Simulation summary

[HISS + transition-state theory with a kT/h prefactor] host O atom near the interface of a-HfO2 on a-InGaZnO4, 0.7 Å into the amorphous InGaZnO4 from interface 1, total charge +1, reaction: O-H → H on another O, sought towards the channel's middle (remark: one path at one site in one model; not checked against measurements): log10 of the zero-point-corrected forward rate per second (at 125 °C) = 4.4, log10 of the zero-point-corrected forward rate per second (at 400 °C) = 8.1, log10 of the zero-point-corrected reverse rate per second (at 125 °C) = 5.0, log10 of the zero-point-corrected reverse rate per second (at 400 °C) = 8.5
[r²SCAN + transition-state theory with a kT/h prefactor] Si dangling bond (two O neighbors and one Si neighbor) near the interface between SiO2 and Si0.75Ge0.25(110) pseudomorphically strained to Si, 1.4 Å into the amorphous SiO2 from interface 1, total charge +1, reaction: Si-H + H in a bond of the channel → bare Si + H2 (remark: one path at one site in one model; the same calculation in HSE06 missed its lab check): log10 of the zero-point-corrected forward rate per second (at 125 °C) = -2.8, log10 of the zero-point-corrected forward rate per second (at 400 °C) = 3.8, log10 of the zero-point-corrected reverse rate per second (at 125 °C) = -0.3, log10 of the zero-point-corrected reverse rate per second (at 400 °C) = 5.3
[r²SCAN + transition-state theory with a kT/h prefactor] N vacancy near the amorphous Al2O3/amorphous Si3N4 interface, 0.3 Å into the amorphous Si3N4 from interface 1, total charge +2, reaction: H in the N vacancy → the vacancy + H on a nearby anion (remark: one path at one site in one model; not checked against measurements): log10 of the zero-point-corrected forward rate per second (at 125 °C) = -1.3, log10 of the zero-point-corrected forward rate per second (at 400 °C) = 4.7, log10 of the zero-point-corrected reverse rate per second (at 125 °C) = -19.8, log10 of the zero-point-corrected reverse rate per second (at 400 °C) = -6.2
[LC-ωPBE + transition-state theory with a kT/h prefactor] unsaturated bond on a Si atom bonded to three N atoms, close to the interface of Si3N4 on the polar faces of Al0.25Ga0.75N, 1.0 Å into the amorphous Si3N4 from interface 2, the N face, (000-1), of Al0.25Ga0.75N against Si3N4, total charge 0, reaction: Si• + H2 → Si-H + H (remark: one path at one site in one model; not checked against measurements): log10 of the zero-point-corrected forward rate per second (at 125 °C) = 7.2, log10 of the zero-point-corrected forward rate per second (at 400 °C) = 9.8
[r²SCAN+rVV10 + transition-state theory with a kT/h prefactor] Si4O5N2 on Si(001), Si dangling bond (backed by three Si, a centre of the Pb family) near the interface, 0.9 Å into the Si from interface 1, total charge 0, reaction: Si-H + HF → Si-F + H2 (remark: one path at one site in one model; the reactants have a lower arrangement; not checked against measurements): log10 of the zero-point-corrected forward rate per second (at 125 °C) = -2.6, log10 of the zero-point-corrected forward rate per second (at 400 °C) = 4.0
[r²SCAN+rVV10 + transition-state theory with a kT/h prefactor] a C dangling bond (backed by three Si) near the interface of nitrided SiO2 on 4H-SiC(11-20), 0.7 Å into the 4H-SiC from interface 2, total charge 0, reaction: C• + H2 → C-H + H (remark: one path at one site in one model; the same calculation in HSE06 missed its lab check): log10 of the zero-point-corrected forward rate per second (at 125 °C) = 6.3, log10 of the zero-point-corrected forward rate per second (at 400 °C) = 9.2, log10 of the zero-point-corrected reverse rate per second (at 125 °C) = 8.1, log10 of the zero-point-corrected reverse rate per second (at 400 °C) = 10.3
[HISS + transition-state theory with a kT/h prefactor] host O atom near the interface of a-Al2O3 on a-InGaZnO4, 1.2 Å into the amorphous Al2O3 from interface 1, total charge +1, reaction: O-H → H on another O, sought towards the channel's middle (remark: one path at one site in one model; not checked against measurements): log10 of the zero-point-corrected forward rate per second (at 125 °C) = 9.9, log10 of the zero-point-corrected forward rate per second (at 400 °C) = 11.4
[HSE06 + transition-state theory with a kT/h prefactor] •N=Si2 center near the Si3N4 interface with polar GaN surfaces, 2.4 Å into the amorphous Si3N4 from interface 2, the N face, (000-1), of GaN against Si3N4, total charge 0, reaction: N• + H2 → N-H + H (remark: one path at one site in one model; the released atom ends up bonded, not free; not checked against measurements): log10 of the zero-point-corrected forward rate per second (at 125 °C) = 2.8, log10 of the zero-point-corrected forward rate per second (at 400 °C) = 7.2
[RPBE + transition-state theory with a kT/h prefactor] O vacancy near the amorphous SiO2/amorphous InGaZnO4 interface, 0.3 Å into the amorphous SiO2 from interface 1, total charge 0, reaction: the O vacancy + H2 → 2 H on its cations (remark: one path at one site in one model; may include a change elsewhere in the stack; not checked against measurements): log10 of the zero-point-corrected forward rate per second (at 125 °C) = -1.4, log10 of the zero-point-corrected forward rate per second (at 400 °C) = 4.7, log10 of the zero-point-corrected reverse rate per second (at 125 °C) = -7.8, log10 of the zero-point-corrected reverse rate per second (at 400 °C) = 0.9
[r²SCAN + transition-state theory with a kT/h prefactor] Ge dangling-bond centre with two Ge and one Si neighbours near the interface of SiO2 and relaxed Si0.25Ge0.75(001), 0.5 Å into the Si0.25Ge0.75 from interface 2, total charge 0, reaction: Ge• + H2O → Ge-OH + H (remark: one path at one site in one model; the released atom ends up bonded, not free; not checked against measurements): log10 of the zero-point-corrected forward rate per second (at 125 °C) = -2.3, log10 of the zero-point-corrected forward rate per second (at 400 °C) = 4.2, log10 of the zero-point-corrected reverse rate per second (at 125 °C) = 3.6, log10 of the zero-point-corrected reverse rate per second (at 400 °C) = 7.6
[HSE06 + transition-state theory with a kT/h prefactor] O vacancy near the amorphous HfO2/amorphous InGa3Zn2O8 interface, 2.5 Å into the amorphous InGa3Zn2O8 from interface 1, total charge 0, reaction: the O vacancy + H2 → 2 H on its cations (remark: one path at one site in one model; not checked against measurements): log10 of the zero-point-corrected forward rate per second (at 125 °C) = -4.3, log10 of the zero-point-corrected forward rate per second (at 400 °C) = 3.0, log10 of the zero-point-corrected reverse rate per second (at 125 °C) = -4.2, log10 of the zero-point-corrected reverse rate per second (at 400 °C) = 3.0
[HISS + transition-state theory with a kT/h prefactor] Si dangling bond back-bonded to three O atoms near the Si(001)/SiO2 interface, model 2, 2.6 Å into the amorphous SiO2 from interface 1, total charge 0, reaction: Si-H + HCl → Si-Cl + H2 (remark: one path at one site in one model; not checked against measurements): log10 of the zero-point-corrected forward rate per second (at 125 °C) = -12.4, log10 of the zero-point-corrected forward rate per second (at 400 °C) = -1.8, log10 of the zero-point-corrected reverse rate per second (at 125 °C) = -19.3, log10 of the zero-point-corrected reverse rate per second (at 400 °C) = -5.9
[HISS + transition-state theory with a kT/h prefactor] a Ge dangling bond (backed by three Ge) near the interface of GeO2 on Ge(001), 1.5 Å into the Ge from interface 2, total charge +1, reaction: Ge-H + H in a bond of the channel → bare Ge + H2 (remark: one path at one site in one model; an end point may not be fully relaxed; more than one step, with one saddle converged; not checked against measurements): log10 of the zero-point-corrected forward rate per second (at 125 °C) = 1.5, log10 of the zero-point-corrected forward rate per second (at 400 °C) = 6.4
[RPBE + transition-state theory with a kT/h prefactor] a Si dangling bond (backed by two Ge and one O) near the interface of HfO2/SiO2 on Si0.75Ge0.25(001) strained to Si, 0.4 Å into the Si0.75Ge0.25 from interface 4, the lower (001) face of Si0.75Ge0.25 against SiO2, total charge 0, reaction: among the atoms of Si-H + HCl, a step that breaks Si-H, O-H and Hf-Cl and forms Si-Cl and H-H (remark: one path at one site in one model; a more direct path may be much lower; not checked against measurements): log10 of the zero-point-corrected forward rate per second (at 125 °C) = -8.8, log10 of the zero-point-corrected forward rate per second (at 400 °C) = 0.3
[r²SCAN+rVV10 + transition-state theory with a kT/h prefactor] a Si dangling bond (backed by two Si and one O) near the interface of HfO2/SiO2 on Si(001), 0.6 Å into the Si from interface 1, the upper (001) face of Si against SiO2, total charge 0, reaction: Si-H + HCl → Si-Cl + H2 (remark: one path at one site in one model; not checked against measurements): log10 of the zero-point-corrected forward rate per second (at 125 °C) = -20.3, log10 of the zero-point-corrected forward rate per second (at 400 °C) = -6.5
[RPBE + transition-state theory with a kT/h prefactor] N dangling bond bonded to three Ga in the SiO2/GaN(1-100) interfacial region, 0.7 Å into the GaN from interface 2, total charge 0, reaction: N• + H2 → N-H + H (remark: one path at one site in one model; not checked against measurements): log10 of the zero-point-corrected forward rate per second (at 125 °C) = 9.1, log10 of the zero-point-corrected forward rate per second (at 400 °C) = 10.9, log10 of the zero-point-corrected reverse rate per second (at 125 °C) = 6.8, log10 of the zero-point-corrected reverse rate per second (at 400 °C) = 9.5